Calculated properties

| Formula | System | Theory | Remark | Result |
|---|---|---|---|---|
| amorphous 1:3:2 indium-gallium-zinc oxide | O atom (bonded to 2 Ga and 1 Zn at 1.84 to 1.99 Å), undefected host, quenched structure no. 7 | LAK on r2SCAN geometries | such values missed their lab check; a learned potential made the glass | nuclear quadrupole coupling constant C_Q of ¹⁷O 5.05 MHz |
| amorphous InGaZnO4 | O atom (bonded to 1 In, 1 Ga and 3 Zn; 3.21 Å from the defect) at an O vacancy holding two H (charge +2; as one H on metal and a hydroxyl; the missing O was bonded to 1 Ga and 3 Zn; nearest metals Zn at 1.8 Å, Zn at 1.9 Å, Zn at 2.7 Å, Ga at 3.1 Å and In at 3.4 Å) | LAK on r2SCAN geometries | such values missed their lab check; a learned potential made the glass | nuclear quadrupole coupling constant C_Q of ¹⁷O -2.73 MHz |
| amorphous 1:3:6 indium-gallium-zinc oxide | O atom (bonded to 3 Zn; 2.93 Å from the defect) at an O vacancy (charge 0; the missing O was bonded to 4 Zn; nearest metals Zn at 1.6 Å, Zn at 1.7 Å, Zn at 1.8 Å, Zn at 1.9 Å and Zn at 2.7 Å) | r2SCAN | such values missed their lab check; a learned potential made the glass; the sign means little, as η is near 1 | nuclear quadrupole coupling constant C_Q of ¹⁷O 4.21 MHz; EFG tensor asymmetry 0.98 |
| amorphous Ga2O3 | O atom (bonded to 3 Ga at 1.84 to 1.92 Å) (the 3rd highest in coupling of 3 such), defect-free, quenched sample 4 | LAK on r2SCAN geometries | such values missed their lab check; a learned potential made the glass | nuclear quadrupole coupling constant C_Q of ¹⁷O 3.51 MHz |